Calculated properties

[PBE] ScZnSi in P-6m2, Ti substituting for Sc, 25% Ti: electronic density of states near the Fermi level (within about 0.4 eV) = 0.433 states/eV per atom
[PBE] ordered Hf0.5Ti0.5Si2 in F222, no. 22, Ta(Hf) center, on 1 of 6 sublattice sites: electronic density of states near the Fermi level (within about 0.4 eV) = 0.310 states/eV per atom
[PBEsol] MgY in P-6m2, neutral Y vacancy (next to 3 Mg and 9 Y), 24-atom cell: electronic density of states near the Fermi level (within about 0.4 eV) = 0.986 states/eV per atom
[LDA] ZrN in P63/mmc, no. 194: electronic density of states near the Fermi level (within about 0.4 eV) = 0.300 states/eV per atom
[PBE] ordered Hf0.5Ti0.5SSe, isolated sheet (remark: doubtful): electronic density of states near the Fermi level (within about 0.4 eV) = 0.154 states/eV per atom
[PBEsol] MnB2 in P6/mmm, no. 191: electronic density of states near the Fermi level (within about 0.4 eV) = 0.261 states/eV per atom, largest single-site spin moment (m_max) = 2.117 Bohr magnetons; vs experiment: ordered moment 2.6 μB (for Mn, 77 K)
[r²SCAN] ordered Sn0.125Ge0.875 in R3m, no. 160, V(Ge)^{×} center (site 1 of 7), supercell size: 32 atoms: electronic density of states near the Fermi level (within about 0.4 eV) = 0.162 states/eV per atom
[PBEsol] GaAlNAs in P3m1, no. 156, Ga(Al)^{×} center, supercell size: 36 atoms (remark: doubtful): electronic density of states near the Fermi level (within about 0.4 eV) = 0.144 states/eV per atom
[PBE] hcp Cd, Pb(Cd) center, +2% (0001) epitaxial strain, dopant fraction 1/36: electronic density of states near the Fermi level (within about 0.4 eV) = 0.391 states/eV per atom
[r²SCAN] CuFeOSe in P3m1, Cl substituting for Se, 25% Cl (remark: not the ground state): electronic density of states near the Fermi level (within about 0.4 eV) = 0.491 states/eV per atom, electron spin polarization in an energy window around E_F = -57.62 %, net spin magnetic moment per cell = 17.17 Bohr magnetons, largest single-site spin moment (m_max) = 3.457 Bohr magnetons
[PBEsol] TiSnTaS6 in P3m1, no. 156: electronic density of states near the Fermi level (within about 0.4 eV) = 0.255 states/eV per atom
[r²SCAN] WAl5 in P6322, no. 182: electronic density of states near the Fermi level (within about 0.4 eV) = 0.167 states/eV per atom